Calculated properties

Crystal	Symmetry	Case	Theory	Remark	Result
lanthanum dibromide	I4/mmm, #139	-	r²SCAN+rVV10	-	mass density 5.66 g cm⁻³; energy above the convex hull of competing phases 14 meV atom⁻¹; cohesive energy 4.46 eV atom⁻¹; N(EF) 0.32 per eV per atom
indium tin bromide (InSnBr3)	R-3, #148	-	optB86b-vdW	-	net magnetic moment μ 0.0 μB/atom
SbPSe3	R3m, #160	-	r²SCAN+rVV10 with independent particles and HSE06's gap, at long wavelengths	-	static birefringence Δn (IPA) 0.793; index of refraction n(λ → ∞) at the independent-particle level 5.59
B2 cobalt aluminide	-	-	r2SCAN	-	maximum local magnetic moment 0.59 Bohr magnetons; magnetisation μ0M 0.00 T; absolute value of the spin polarization at EF 0.0 %; E(lowest non-FM order) − E(FM) -21 meV per magnetic atom
(NO)(BrF4)	I4cm, #108	-	r²SCAN+D4	-	mass density 3.03 g cm⁻³; energy above the convex hull of competing phases -34 meV atom⁻¹
zirconium titanium hydride (ZrTi3H4)	Pmmm, #47	-	PBEsol	-	cell volume per atom 10 Å3/atom
Zn2(SO4)S	Cc, #9	-	r2SCAN	-	cell volume per atom 15 Å3/atom
CuPN2	I-42d, #122	-	r2SCAN	-	mass density 5.32 g cm⁻³; energy above the convex hull of competing phases 16 meV atom⁻¹; cohesive energy 4.48 eV atom⁻¹
nickel hafnium selenide (NiHfSe2)	P3m1, #156	-	r2SCAN	-	static dielectric constant 12
SrCd	Pm-3m	-	r2SCAN	-	photon-energy span of the optically clear window above the lowest-lying plasmon mode 1.44 eV; width of the photon-energy interval showing hyperbolic behaviour 0.00 eV; CIELAB chroma C*ab 3; L* 82; a* -2; b* (yellowness/blueness) 2
cesium calcium antimonide (CsCaSb)	P6_3/mmc, #194	-	r²SCAN+rVV10	-	mass density 3.63 g cm⁻³; energy above the convex hull of competing phases 236 meV atom⁻¹; cohesive energy 2.72 eV atom⁻¹
Mn2NH	P4/mmm, #123	compare: elements	RPBE	-	GGA-RPBE atomic volume 8.38 Å3/atom; E_form (GGA-RPBE) -0.101 eV atom⁻¹; maximum atomic moment m_max at the RPBE level 2.61 Bohr magnetons
magnesium copper phosphide (MgCuP)	Pnma, #62	-	r²SCAN+rVV10	without LO-TO splitting	highest phonon wavenumber at q = 0 (without LO–TO splitting) 342 1/cm
LuNiP	P-6m2	-	r2SCAN	-	flat-surface solar absorptance 51 %; localised surface plasmon Q factor (−ε1/ε2) for 633 nm light 0.13; spectral reflectance at 633 nm 55 %
KGeAs	R3m, #160	-	r2SCAN	-	rate of energy dissipation of a hot electron by POP scattering 0.156 eV/ps; hot-electron polar optical phonon emission time 71.8 fs; hot-carrier effective mass for electrons 0.122 m_0; hot-hole cooling rate due to polar phonons 0.296 eV/ps; inverse POP emission rate of hot holes 36.8 fs; effective mass of hot holes 0.485 m_0
lead manganese selenide (Pb4MnSe5)	R-3m, #166	-	r²SCAN+rVV10	-	net magnetic moment μ 0.0 μB/atom